First-principles data

1. gallium nitride (GaN), magnesium–manganese defect pair (MgGa–MnGa), charge +1, spin 1, about Cs symmetry, nucleus: Ga with 4 N at 1.92 to 2.04 Å, 3.2 Å from the atom with the most spin, mean of 2 alike: DD-PBE0 on HSE06 geometries C_Q(⁶⁹Ga) 26.5 MHz, site spin magnetisation (Voronoi-cell integration) 0.008 electrons
2. adsorbed Co monomer on N-modified Pt(111) (¼ ML N): RPBE (remark: not checked against measurements; the added element's arrangement is assumed) lowest hopping diffusion barrier 0.450 eV
3. tetragonal (P42/nmc) Hf0.5Zr0.5O2 with Tb on 6.25% of the cation sites and compensating vacancies on 1.56% of the O sites, stress-free, one quasi-random Hf15Zr15Tb2O63 cell: r2SCAN meta-GGA (remark: the same calculation in r2SCAN+rVV10 missed its lab check) energy above the polar orthorhombic phase (Pca2_1) 24.2 meV per formula unit
4. interface model of monoclinic HfO2(001) on a-SiO2, Hf atom (bonded to 6 O at 2.04 to 2.17 Å; 2.2 Å from the defect's centre; 6.2 Å into the monoclinic HfO2 from the other interface) at an O vacancy (charge +1; spin moment 1 μB; 5.9 Å into the monoclinic HfO2 from the interface) in a stack: HSE06 ΔSCF (remark: atoms' shifts narrowly missed their lab check; one small model of the interface; the mean of any spin-split line; includes a move of the unpaired electrons, which photoemission may not show; the frozen core made Hf's shifts 21% too large in test molecules) ΔBE (Hf 4f, same atom, with defect minus without) 0.04 eV